First-principles data

bare (0001) surface of α-Al₂O₃, ligand transfer O* + CF4 → O-CF3* + F*, which hands F to a top Al atom (originally bonded to 3 O), 1.37 nm² surface cell by RPBE//r²SCAN+rVV10 (remark: not checked against measurements; other bonds change too) → reaction energy relative to the separated reactants -2.01 eV
beryllium-substituted zincblende Al₀.₆₇Sc₀.₃₃N with a cation-site dopant fraction of 12.5% balanced by vacancies at 4.17% of the nitrogen positions, 0 GPa, Al₂₆Sc₁₆Be₆N₄₆ quasirandom supercell, single configuration by HSE06 on r²SCAN+rVV10 geometries (remark: this method missed its lab check) → theoretical band gap (counting any defect levels) 2.73 eV
SiCl₃F* on Si-terminated t-WSi₂(112) by r²SCAN+rVV10//rev-vdW-DF2 (remark: the same calculation in rev-vdW-DF2 missed its lab check on binding energies) → harmonic free energy of adsorption at 10 Pa and 200 °C 0.80 eV, harmonic free energy of adsorption at 10 Pa and 300 °C 1.04 eV, harmonic free energy of adsorption at 10 Pa and 400 °C 1.27 eV
extra Ru atom in organosilicate glass (SiCOH), CH₂ bridge fraction 25%, +2 charge state, Fermi level at the middle of the gap, averaged over supercells using the most stable site in each by HSE06 on r²SCAN geometries (remark: not checked against measurements; the glass is a bond-switching model) → solution energy relative to an isolated Ru atom 1.34 eV
β-Si₃N₄(101̄0) surface with 4.5 NH₂ groups and 4.5 NH groups per nm², etch step (*N)3Si(NH2) + HF(g) → (*N)2SiF(NH2) + *NH (HF breaking the Si-N back bond, with a neighbouring group of the surface as the proton's relay), 1.32 nm² surface cell by HSE06-D3(BJ)//r²SCAN+rVV10 (remark: r2SCAN+rVV10 missed its lab check on barriers) → forward barrier from the adsorbed state 2.09 eV, ΔE‡ measured from the separated reactants 1.24 eV, backward activation energy E_a,b 1.52 eV
amorphous-phase HfAl₂O₅, reaction Al-O + NH3 → Al-NH2 + H-O of one molecule with one Al-O bond, breaking one 1.8 Å bond, chosen for its low saddle-point energy, between an attacked Al with 4 O ligands and a leaving O linking 3 Al at 120° and 131° to the bond by r²SCAN on r²SCAN+rVV10 geometries (remark: not checked against measurements; a learned potential made the glass; other bonds change too; the search is unsure in glasses with a metal; includes a lasting rearrangement of the glass) → energy of the pre-reaction complex relative to the gas-phase molecule and the bare glass 0.57 eV
SiGe (F-43m) with Sb on 6.25% of the Si sites (1.5×10²¹ cm⁻³), ordered alloy, periodic array of neutral dopants, at the undoped r2SCAN lattice, no spin-orbit coupling by TASK on r²SCAN geometries (remark: the same calculation in HSE06 missed its lab check) → theoretical energy gap change due to doping, between the band edges of host character -0.057 eV
the gas-phase dissociative electron attachment e⁻ + Mg(NEtMe)(OH) → Mg(OH)⁻ + NEtMe by CCSD(T)//ωB97X-D3(BJ) (remark: not checked against measurements) → thermochemical reaction threshold ΔE(0 K) 1.86 eV
aqueous-phase scission of the indium–phosphorus bond in In(OH)₂(H₂O)-PH₂ (a molecular model for InP) by the HF₂⁻ ion, pathway with the entering group first bound to the metal, at 1 M etchant with 3 more explicit waters by LC-ωPBE-D3(BJ)/SMD//B3LYP-D4 (remark: this method missed its lab check; includes the metal's uptake of water; the metal may hold too few waters) → relative Gibbs energy of the post-reaction complex (25 °C, separated reactants as zero) -2.2 kJ/mol
reaction MoCp(CO)2(NO)(g) + 2 O2(g) → Mo(s) + 7 CO(g) + 5/2 H2(g) + 1/2 N2(g) by ωB97M-V with measured sublimation enthalpies (remark: this method missed its lab check) → reaction enthalpy ΔH at T = 298 K -6.21 eV
gaseous GeCl(NMe2), name: chloro(dimethylamido)germanium by ωB97M-V//ωB97X-D3(BJ) → change in cation energy upon geometry optimization from the neutral structure -0.55 eV, E(anion//anion) − E(anion//neutral) -0.38 eV
AlN, H interstitial by DD-RSH-CAM (remark: this method missed its lab check) → (1-/1+) transition level above the valence band 3.90 eV, (1-/1+) transition level below the conduction band 2.50 eV